hexagonal TaWS4 in P-6m2 was studied in DFT-r2SCAN, where its electronic DOS in a window of about ±0.2 eV centered on the Fermi energy equals 0.388 states/eV per atom.
Within DFT-r2SCAN, hexagonal boron phosphide in P-6m2 is found to have an electronic DOS in a window of about ±0.2 eV centered on the Fermi energy of 0.278 states/eV per atom, a mean magnitude of the group velocity on the Fermi surface of 16.16 10⁵ m/s and an energy relative to wurtzite of 1464 meV/atom.